Computed values

monoclinic Cu(BF$_4$)$_2$ [C2/m, #12]; r2SCAN+U+rVV10; mean atomic volume: 11 A^3/atom